DFT results

* substrate-free ZrO₂ film with a thickness of 8 cation layers, cut parallel to the (011) plane of the polar Pca21 crystal, 1×2 slab, polar c axis, OH⁻ and H⁺ adsorbed on the positive and negative faces respectively, 3 of each per 76 Å² cell: one-shot HSE06 on r2SCAN+rVV10 orbitals and geometries (remark: not checked against measurements; the bare film is only metastable; it may have no barrier to the lower form; sensitive to the arrangement of H; only metastable) change in ionization potential relative to the bare film (from the bulk VBM, averaged over both surfaces) 0.42 eV